## bond scission in a free InH3(CO) molecule to form InH3 and CO
ωB97M-V//ωB97X-D3(BJ) results
remark: not checked against measurements
bond dissociation energy (BDE) at 0 K: 0.22 eV

## a-HfO2 with a surface OH coverage of 6.7 per nm², reaction C4H10O3P* + H2O → BuPO3H2 + OH* at a full inhibitor layer of butylphosphonic acid (bound by BuPO3H2 + OH* → PC4H10O3* + H2O; 3.3 per nm²), 1.19 nm² supercell, gas pressure 10 Pa
transition-state theory on optB88-vdW//r²SCAN+rVV10 results
remark: r2SCAN+rVV10 missed its lab check on layers' densities and losses; includes a rearrangement of the surface; one patch of a glass that a learned potential made; the saddle may be that of another motion
Arrhenius activation energy of the reaction from the adsorbed state at 250 °C: 0.86 eV
lg(k/s⁻¹) for the reaction starting from the adsorbed state, 250 °C: 5.7

## H–Si(100)(2×1) with one Si–H bond per dimer atom, band of the Hf-N stretch of N bonded to two C and Hf (mixed with the rock of CH3 bonded to N; 2 modes per cell) at the reacting site after the step Si-H* + HfCp(NMe2)3 → Si-Hf(C5H5)(NMe2)2* + HNMe2, cell covering 1.2 square nanometres
rev-vdW-DF2 results
remark: the product may have lower forms
average length of the stretching bonds: 2.027 angstrom

## ZnF2(110) slab with one more ZnF2 unit, simulation cell with a 1.65 nm² cross-section parallel to the surface
r²SCAN+rVV10 results
VBM position of the slab on the absolute vacuum scale: -8.20 eV
CBM of the slab vs. vacuum: -4.39 eV

## gas-phase dissociation Mo(cod) → Mo + cod, cod: 1,5-cyclooctadiene
r²SCAN-D4//ωB97X-D3(BJ) results
remark: not checked against measurements
bond dissociation energy (BDE) at 0 K: 1.79 eV

## Ge(100)-(2×1) with 0.5 ML OH and 0.5 ML H, one of each per dimer, every OH on the same side of the dimer row, reaction O-H* + ZrCl4 → O-ZrCl3* + HCl (first ligand exchange), cell cross-section 1.28 nm² parallel to the surface
transition-state theory on ωB97M-V//r²SCAN+rVV10 results
remark: r2SCAN+rVV10 missed its lab check on barriers
log10 of the rate constant in s⁻¹ from the adsorbed state at 100 °C: 1.5
log10 of the rate constant in s⁻¹ from the adsorbed state at 200 °C: 3.9
log10 of the rate constant in s⁻¹ from the adsorbed state at 300 °C: 5.5
log10 of the rate constant in s⁻¹ from the adsorbed state at 400 °C: 6.6

## hydrolytic cleavage of the silicon–oxygen bond of the SiO2 model compound Si(OSiH3)2(OH)-OSiH3 by H2O in an aqueous medium, extra explicit H2O: 3, medium: pure water, mechanism: associative
LC-ωPBE-D3(BJ)/SMD//B3LYP-D4 results
remark: this method missed its lab check; the change with temperature is unreliable
log10(k_Eyring/s⁻¹) per bond at 80 °C in pure water: -0.9
log10(k_Eyring/s⁻¹) per bond at 160 °C in pure water: -0.3

## CHC* + CH* formation from CHCHC* on the (210) plane of TiSi with a terminating Si layer (unit cell edges b < c < a)
harmonic transition-state theory on optB88-vdW//rev-vdW-DF2 results
remark: the same calculation in rev-vdW-DF2 missed its lab check on barriers
log10 k_fwd (s⁻¹) at 200 °C: -0.8
log10 k_fwd (s⁻¹) at 300 °C: 1.7
log10 k_fwd (s⁻¹) at 400 °C: 3.4
300 °C reverse rate constant per site at unit coverages, log10(k/s⁻¹): 6.0

## amorphous In-Ga-Zn oxide (In:Ga:Zn = 1:1:2), O atom (bonded to 1 In and 3 Zn; 3.40 Å from the defect) at interstitial H (charge -1; as a hydroxyl; nearest metals Zn at 2.4 Å, Zn at 2.5 Å, In at 2.7 Å, Zn at 2.8 Å and Zn at 3.3 Å)
r²SCAN results
remark: not checked against measurements; a learned potential made the glass; metals trap two of the electrons, and in HSE06 such forms are almost never as stable as charge +1; includes a lasting rearrangement of the glass; without the cell's charged background, about 0.2 eV higher per unit of positive charge; with the core hole its sign may differ
initial-state chemical shift of the O 1s binding energy from its mean in the defect-free film: 0.17 eV
initial-state O 1s core-level binding energy shift relative to the same atom in the defect-free structure: 0.29 eV

## gas-phase dissociative electron attachment e⁻ + ZrCpCl → ZrCp⁻ + Cl
CCSD(T)//ωB97X-D3(BJ) results
remark: not checked against measurements
thermochemical threshold at 0 K: 4.78 eV

## indium-doped wurtzite GaN (16.7% of cation sites), (0001) film, -3% biaxial strain, one Ga40In8N48 SQS
r²SCAN results
remark: not checked against measurements
ε_⊥(0) relative to c at fixed strain: 9.42
static dielectric constant along c at fixed strain: 10.91

## aqueous complexation reaction [Ga(NH3)3(H2O)3]3+ + NH3 = [Ga(NH3)4(H2O)2]3+ + H2O
r²SCAN-D4/SMD//B3LYP-D4 with no outer waters results
remark: the same calculation in ωB97M-V/SMD missed its lab check; the method's mean absolute error on like measurements is 8.8 log units
log10 K_assoc at T = 25 °C: 6.5